Calculated properties

A neutral O vacancy defect in LaAg2O4 in C2/c (28-atom cell, μi = μi(pure element)) was studied in SevenNet-l3i5 (machine-learned potential), where its formation energy equals 1.19 eV.

Within PBEsol, a neutral Ga vacancy (next to 2 N) in Ga2NAs in Cm (32-atom cell, from the pure elements) is found to have a formation energy of 1.26 eV.

A neutral Al vacancy (site 1 of 2) in Al2TaNbO8 in C2 (24-atom cell, from the pure elements) was studied in HSE06 (remark: doubtful: it includes the strain energy of another functional's geometry), where its formation energy equals 13.02 eV.

A neutral F vacancy defect (3-fold site) in K3SiF7 in P4/mbm (44-atom cell, μi = μi(pure element)) was studied in SevenNet-l3i5 (machine-learned potential), where its formation energy equals 4.64 eV.